{"compound": "W2S3Se", "space_group": "P3m1", "system": "V substituting for W (next to 6 S), under +1% of biaxial strain in the (0001) plane, 1 in 8", "method": "r2SCAN+rVV10", "substitution energy E_sub [eV]": -0.3}